Computed values

| Crystal | Space group | Functional | Calculated VBM–CBM gap [eV] | lab value |
|---|---|---|---|---|
| Tl₂Al₂Sb₂O₇ | No. 164 | r²SCAN | 3.4 | - |
| CsTlW₂O₈ | No. 164 | HSE06 | 4.9 | - |
| ordered HgSe₀.₅S₀.₅ | No. 115 | HSE06 | 0.0 | - |
| CdAl2Br6Cl2 | P-3 | HSE06 | 4.3 | - |
| ZrTi₂In | No. 123 | r²SCAN | 0.0 | - |
| RbKSnSe₂S | No. 2 | r2SCAN+rVV10 | 2.3 | - |
| LaRuPO | No. 129 | HSE06 | 0.0 | band gap 0 eV (ZrCuSiAs type, a metal, no gap) |
| CsScVI6 | P312 | HSE06 | 3.0 | - |
| Sr3PbBr6Cl2 | C2/m | HSE06 | 4.7 | - |
| Fr₂Pt₃Te₄ | No. 69 | HSE06 | 1.7 | - |
| LaP₅O₁₄ | No. 53 | HSE06 | 7.5 | - |
| Zn(O₂)F₂ | No. 13 | HSE06 | 4.8 | - |